Computed values

## ordered MgS₀.₈Te₀.₂ [R3m]
HSE results
calculated electronic band gap: 2.11 eV

## Nb [Fddd], at 9 gigapascals
GGA-PBEsol results
calculated electronic band gap: 0.00 eV
expt.: Nb (Im-3m) at ambient pressure: band gap 0 eV (a metal, no gap)

## In₄NAs₃ [R3m], ε_biax = -2.4% in the (0001) plane
optB88-vdW results
calculated electronic band gap: 0.00 eV

## Cd3Hg2S5 [R3m], -3% uniaxial strain along [0001], other dimensions held
HSE results
calculated electronic band gap: 1.18 eV

## AlB4N4P [R3m]
HISS results
calculated electronic band gap: 0.92 eV

## La4Ti4SiGeO18 [Cm]
HISS results
calculated electronic band gap: 5.16 eV

## VCuNi [P-6m2]
r²SCAN results
calculated electronic band gap: 0.00 eV

## platinum silver antimonide (Pt₆AgSb) [Fm3̄m], using the Pt₆CuSb cell parameters
GGA-PBEsol results
calculated electronic band gap: 0.00 eV

## BaSrBiAsO₆ [R3]
r²SCAN results
calculated electronic band gap: 2.19 eV

## Ba-Au-In compound BaAuIn₃ [I4mm]
HISS results
calculated electronic band gap: 0.00 eV

## rubidium lithium selenide (RbLiSe) [P4/nmm]
HSE06@PBE results
calculated electronic band gap: 3.38 eV

## BaPb2V6O18 [C2], +4.5% shear strain between [001] and [010]
HSE results
calculated electronic band gap: 4.08 eV

## Sn₃Si₂C₃ [Fmm2]
HSE results
calculated electronic band gap: 0.00 eV

## B₇N₂P₄As [R3m]
HSE results
calculated electronic band gap: 1.42 eV

## V-Pd-Pt compound VPd₂Pt [P4/mmm]
HSE results
calculated electronic band gap: 0.00 eV

## Ba₄Au₂CuAgAs₄ [Imm2]
HSEsol results
calculated electronic band gap: 0.00 eV